First-principles data

We ran DFT-r2SCAN on RuPd3In4 (P4/mmm) and found that its average Bader volume per Ru atom is 18.2 Å^3, its average Bader volume per Pd atom is 18.4 Å^3 and its average Bader volume per In atom is 15.9 Å^3. We ran DFT-r2SCAN on Ca2Al3Ge (calcium aluminum germanide) (R-3m) and found that its average Bader volume per Ca atom is 14.4 Å^3, its average Bader volume per Al atom is 21.5 Å^3 and its average Bader volume per Ge atom is 30.8 Å^3. We ran DFT-r2SCAN on the Ca-Cu-Ga compound Ca2CuGa3 (Cm) and found that its average Bader volume per Ca atom is 14.1 Å^3, its average Bader volume per Cu atom is 20.9 Å^3 and its average Bader volume per Ga atom is 24.1 Å^3. We ran r2SCAN+rVV10 on Sc2HBr3 (C2/m) and found that its average Bader volume per Sc atom is 12.5 Å^3, its average Bader volume per H atom is 8.7 Å^3 and its average Bader volume per Br atom is 35.5 Å^3. We ran DFT-r2SCAN on the Sc-Ru-Ga compound Sc2Ru2Ga (P4/mbm) and found that its average Bader volume per Sc atom is 11.0 Å^3, its average Bader volume per Ru atom is 23.0 Å^3 and its average Bader volume per Ga atom is 18.0 Å^3. When the Sr-In-Ga compound Sr4InGa2 (R-3m) is calculated with DFT-r2SCAN, the average Bader volume per Sr atom is 24.5 Å^3, the average Bader volume per In atom is 40.7 Å^3 and the average Bader volume per Ga atom is 52.4 Å^3. When Zr3TeBr7 (P3m1) is calculated with r2SCAN+rVV10, the average Bader volume per Zr atom is 14.9 Å^3, the average Bader volume per Te atom is 39.9 Å^3 and the average Bader volume per Br atom is 35.3 Å^3. When InTiNbO6 (indium titanium niobium oxide) (P-31c) is calculated with DFT-r2SCAN, the average Bader volume per In atom is 11.8 Å^3, the average Bader volume per Ti atom is 6.8 Å^3, the average Bader volume per Nb atom is 8.8 Å^3 and the average Bader volume per O atom is 12.9 Å^3. When La2OCl3 (C2/m) is calculated with r2SCAN+rVV10, the average Bader volume per La atom is 21.4 Å^3, the average Bader volume per O atom is 14.4 Å^3 and the average Bader volume per Cl atom is 30.7 Å^3. When Tl2SrMnF6 (thallium strontium manganese fluoride) (Pmmn) is calculated with r2SCAN+U, the average Bader volume per Tl atom is 30.0 Å^3, the average Bader volume per Sr atom is 16.9 Å^3, the average Bader volume per Mn atom is 9.8 Å^3 and the average Bader volume per F atom is 15.6 Å^3. We ran r2SCAN+rVV10 on K4Pu3TiTe8 (R-3m) and found that its average Bader volume per K atom is 22.5 Å^3, its average Bader volume per Pu atom is 23.4 Å^3, its average Bader volume per Ti atom is 13.1 Å^3 and its average Bader volume per Te atom is 48.4 Å^3. When the Ca-Pt-Au compound Ca3Pt7Au2 (R-3m) is calculated with DFT-r2SCAN, the average Bader volume per Ca atom is 13.0 Å^3, the average Bader volume per Pt atom is 20.9 Å^3 and the average Bader volume per Au atom is 20.1 Å^3. When Ca3Y5S8 (calcium yttrium sulfide) (R-3m) is calculated with DFT-r2SCAN, the average Bader volume per Ca atom is 12.9 Å^3, the average Bader volume per Y atom is 15.4 Å^3 and the average Bader volume per S atom is 28.8 Å^3. We ran r2SCAN+rVV10 on RbNiPu2Se4 (Cmcm) and found that its average Bader volume per Rb atom is 26.4 Å^3, its average Bader volume per Ni atom is 14.4 Å^3, its average Bader volume per Pu atom is 21.5 Å^3 and its average Bader volume per Se atom is 32.5 Å^3. When the Sc-Rh-Ga compound Sc4Rh5Ga (P4/mmm) is calculated with DFT-r2SCAN, the average Bader volume per Sc atom is 9.9 Å^3, the average Bader volume per Rh atom is 21.4 Å^3 and the average Bader volume per Ga atom is 12.3 Å^3. When V6CP2 (C2/m) is calculated with DFT-r2SCAN, the average Bader volume per V atom is 10.5 Å^3, the average Bader volume per C atom is 10.6 Å^3 and the average Bader volume per P atom is 16.7 Å^3.